Within binary-encounter-Bethe (BEB) theory on G0W0 levels//ωB97X-D3(BJ), gaseous HfF4(NH3) (name: amminetetrafluorohafnium) (remark: not checked against measurements) is found to have a total electron impact ionisation cross-section at 200 eV of 10.2 Å², a total electron impact ionisation cross-section at 500 eV of 6.65 Å² and a total electron impact ionisation cross-section at 1000 eV of 4.21 Å².
Within binary-encounter-Bethe (BEB) theory on G0W0 levels//ωB97X-D3(BJ), gaseous HfCl4 (name: hafnium tetrachloride) (remark: not checked against measurements) is found to have a total electron impact ionisation cross-section at 200 eV of 12.6 Å², a total electron impact ionisation cross-section at 500 eV of 7.26 Å² and a total electron impact ionisation cross-section at 1000 eV of 4.36 Å².
gaseous CoOF (name: fluorooxocobalt) was studied in binary-encounter-Bethe (BEB) theory on G0W0 levels//ωB97X-D3(BJ) (remark: not checked against measurements), where its total electron impact ionisation cross-section at 200 eV equals 5.79 Å², its total electron impact ionisation cross-section at 500 eV equals 3.97 Å² and its total electron impact ionisation cross-section at 1000 eV equals 2.58 Å².